Computed values

Calculations on the etch step (*O)3Si(OH) + FNO(g) → (*O)3SiF + OH(NO)(g) (FNO replacing OH) on amorphous SiO2 with a surface OH concentration of 4.1 × 10¹⁴ cm⁻² (initial d(Si–O) = 1.59, 1.61, 1.64, 1.65 Å at one Si site, 1.45 nm² supercell) with ωB97M-V//r2SCAN+rVV10 (remark: r2SCAN+rVV10 missed its lab check on barriers; a lower path may exist; one patch of a glass that a learned potential made; one site of one small amorphous model; the saddle may be that of another motion; the surface is metastable, as it has a lower form) yield a barrier height measured from the adsorbed state of 0.68 eV, a transition-state energy vs. reactants at infinite separation of 0.24 eV, a reverse activation barrier relative to the adsorbed products of 0.99 eV and an overall barrier height with desorption, max(Ej − Ei) for state j after state i of 0.68 eV.
Calculations on the etch step Cl(g) → Cl (on the site's own Si), with the surface's Si-Si and Si-Si (the named bond) parted (the first reaction of Cl• near the Si-Si back bond of (*Si)2SiCl2; once the site has reacted with 1 Cl2) on Si(111) with one Cl on each top Si atom (cell area 1.15 nm²) with RPBE//r2SCAN+rVV10 (remark: r2SCAN+rVV10 missed its lab check on barriers; an adsorbed atom starts beneath the surface; another bond may react more easily; includes the strain of a crowded layer; semilocal DFT tends to lower or remove radicals' barriers) yield a barrier height measured from the adsorbed state of 0.55 eV.
Calculations on the etch step (*N)3SiF + HF(g) + H2O(g) → (*N)2SiF2 + *NH + H2O(g) (HF breaking the Si-N back bond, with H2O as the proton's relay) on amorphous Si3N4 slab bearing 4.3 NH2 and 4.3 NH per square nanometer of surface (fourfold-coordinated Si, initially 1.61 Å from F and 1.74/1.74/1.75 Å from its N neighbors, 1.74 Å bond dissociates, 1.16 nm² simulation cell) with rev-vdW-DF2//r2SCAN+rVV10 (remark: r2SCAN+rVV10 missed its lab check on barriers; a lower path may exist; its edge-sharing tetrahedra may be unusually reactive; one patch of a glass that a learned potential made; one site of one small amorphous model; the surface is metastable, as it has a lower form) yield a barrier height ΔE‡ above the adsorbed pre-reaction complex of 1.88 eV, a relative TS energy (separated reactants = 0) of 0.64 eV and an Ea,rev (from adsorbed products) of 2.31 eV.